Within PBEsol+D3(BJ), CdPbS2 (space group R-3m) is found to have a formation energy of -0.6 eV per atom.

In2MnSnTe4 (space group I-42m) was studied in GGA-PBE (remark: doubtful: it includes the strain energy of another functional's geometry), where its formation energy equals -0.1 eV per atom.